Computed values

When NaScO$_2$ [R-3m, no. 166] is calculated with evGW@r2SCAN, the computed smallest valence-to-conduction band gap at the same k-point is 4.220 eV.
We ran DFT (LDA) on Cu$_2$MoSe$_4$ [I-42m, no. 121] (under +3.6% shear between [100] and [001]) and found that its computed smallest valence-to-conduction band gap at the same k-point is 0.986 eV.
When ScZn$_3$AlO$_6$ [R3m, no. 160] (-2.25% biaxial strain parallel to (11-20), zero out-of-plane strain) is calculated with SCAN+rVV10, the computed smallest valence-to-conduction band gap at the same k-point is 2.600 eV.
When ilmenite magnesium titanate (-4.5% [0001] uniaxial strain, lateral dimensions fixed) is calculated with DFT-PBEsol, the computed smallest valence-to-conduction band gap at the same k-point is 3.704 eV. Measurements on unstrained MgTiO3 (geikielite, R-3) find a band gap of 3.7 eV.
We ran DD-PBE0 on silver cyanide [R3m, no. 160] and found that its computed smallest valence-to-conduction band gap at the same k-point is 5.538 eV.
We ran DFT-HSE06 on MgZn$_3$STe$_3$ [Amm2, no. 38] and found that its computed smallest valence-to-conduction band gap at the same k-point is 1.406 eV and its hole effective mass m$_h$* harmonically averaged over directions is 0.327 m_e.
When Be$_3$Zn$_3$SeTe$_5$ [P3m1, no. 156] is calculated with DFT-HSE06, the computed smallest valence-to-conduction band gap at the same k-point is 1.918 eV and the hole effective mass m$_h$* harmonically averaged over directions is 0.363 m_e.
We ran rev-vdW-DF2 on Bi$_3$SbSeTe$_5$ [R3m, no. 160] (+3% biaxial strain parallel to (0001), zero out-of-plane strain) and found that its computed smallest valence-to-conduction band gap at the same k-point is 0.204 eV.